{"formula": "H interstitial in amorphous In-Sn-Zn-O (In:Sn:Zn = 3:1:2)", "case": "145-atom sample no. 3, Fermi level at the conduction band minimum, against ½H2", "xc": "r²SCAN", "remark": "a learned potential made the glass; the activation energy is too high, to judge by measurements on In-Ga-Zn oxides", "formation plus migration energy for long-range diffusion, from the lowest-energy site, charge state +1 [eV]": -0.28}
{"formula": "interstitial H in amorphous In-Sn-O with an In/Sn atomic ratio of 9/1", "case": "153-atom sample no. 6, Fermi level at the conduction band minimum, against ½H2", "xc": "HISS", "remark": "a learned potential made the glass; the activation energy is too high, to judge by measurements on In-Ga-Zn oxides", "formation plus migration energy for long-range diffusion, from the lowest-energy site, charge state +1 [eV]": 0.03}
{"formula": "interstitial H in amorphous In-Ge-O with an In/Ge atomic ratio of 5/1", "case": "155-atom sample no. 2, Fermi level at the conduction band minimum, against ½H2", "xc": "HSE06 (relaxed in HSE06)", "remark": "a learned potential made the glass; the activation energy is too high, to judge by measurements on In-Ga-Zn oxides; corrected for the glass's own relaxation", "formation plus migration energy for long-range diffusion, from the lowest-energy site, charge state +1 [eV]": -0.44}
{"formula": "H interstitial in amorphous In-Ga-Zn-O (In:Ga:Zn = 2:1:2)", "case": "161-atom sample no. 2, Fermi level at the conduction band minimum, against ½H2", "xc": "r²SCAN", "remark": "a learned potential made the glass; the activation energy is too high, to judge by measurements", "formation plus migration energy for long-range diffusion, from the lowest-energy site, charge state +1 [eV]": -0.03}
{"formula": "H interstitial in amorphous In-Sn-Zn-O (In:Sn:Zn = 4:1:1)", "case": "150-atom sample no. 4, Fermi level at the conduction band minimum, against ½H2", "xc": "HSE06 (relaxed in HSE06)", "remark": "a learned potential made the glass; the activation energy is too high, to judge by measurements on In-Ga-Zn oxides", "formation plus migration energy for long-range diffusion, from the lowest-energy site, charge state +1 [eV]": -0.14}
{"formula": "interstitial H in amorphous In-Si oxide (In:Si = 5:1)", "case": "155-atom sample no. 5, Fermi level at the conduction band minimum, against ½H2", "xc": "HISS", "remark": "a learned potential made the glass; the activation energy is too high, to judge by measurements on In-Ga-Zn oxides", "formation plus migration energy for long-range diffusion, from the lowest-energy site, charge state +1 [eV]": 0.55}
{"formula": "H interstitial in amorphous In-Hf-Zn-O (In:Hf:Zn = 3:1:2)", "case": "145-atom sample no. 2, Fermi level at the conduction band minimum, against ½H2", "xc": "HSE06 (relaxed in HSE06)", "remark": "a learned potential made the glass; the activation energy is too high, to judge by measurements on In-Ga-Zn oxides", "formation plus migration energy for long-range diffusion, from the lowest-energy site, charge state +1 [eV]": 0.44}
{"formula": "a-InGaZnO4 (cooled at 270 K/ps) with interstitial H", "case": "168-atom sample no. 7, Fermi level at the conduction band minimum, against ½H2", "xc": "HISS", "remark": "a learned potential made the glass; the activation energy is too high, to judge by measurements", "formation plus migration energy for long-range diffusion, from the lowest-energy site, charge state +1 [eV]": 0.59}
{"formula": "interstitial H in amorphous In-Ti oxide (In:Ti = 5:1)", "case": "155-atom sample no. 5, Fermi level at the conduction band minimum, against ½H2", "xc": "HSE06", "remark": "a learned potential made the glass; the activation energy is too high, to judge by measurements on In-Ga-Zn oxides", "formation plus migration energy for long-range diffusion, from the lowest-energy site, charge state +1 [eV]": 0.26}